First-principles data

hydroxylated α-Al2O3(0001) (15.3 bridging OH/nm²), Al atom (in C2H6AlO; bonded to O and C, and to 2 O of the surface) of the adsorbed product of the step O-AlEt2* + H2O → O-AlEt(OH)* + C2H6 (earlier: AlEt3 monomer binds at O-H and loses Et as C2H6), coverage 0.73 per nm²; PBEsol ΔSCF on r²SCAN+rVV10 geometries (remark: not checked against measurements; the product may have lower forms); ΔE_B(Al 2p3/2) vs. gas-phase Al(C2H5)3 (Al bonded to 3 C) -1.49 eV